| Formula | Theory | Remark | Reaction energy (each species adsorbed separately) [eV] |
|---|---|---|---|
| c-[C(CC)CHCHCHCHCH]* + O* → c-[C(CC)CCHCHCHCH]* + OH* on Ru(10-15) | rev-vdW-DF2 | not checked against measurements | 0.43 |